* low-density a-InGaZnO4 model with ρ = 5.53 g·cm⁻³, 24 Ga atoms, defect-free, melt-quenched sample 6: r²SCAN (remark: not checked against measurements; a learned potential made the glass) mean initial-state Ga 1s BE shift of the 21 atoms with 4 O nearest neighbors (vs. the overall Ga mean) 0.01 eV, mean initial-state Ga 1s BE shift of the 3 atoms with 5 O nearest neighbors (vs. the overall Ga mean) -0.08 eV
* amorphous Ga2O3, 72 Ga atoms, defect-free, quenched sample 2: r²SCAN (remark: not checked against measurements; a learned potential made the glass) mean initial-state Ga 1s BE shift of the 32 atoms with 4 O nearest neighbors (vs. the overall Ga mean) 0.07 eV, mean initial-state Ga 1s BE shift of the 35 atoms with 5 O nearest neighbors (vs. the overall Ga mean) -0.05 eV, mean initial-state Ga 1s BE shift of the 5 atoms with 6 O nearest neighbors (vs. the overall Ga mean) -0.06 eV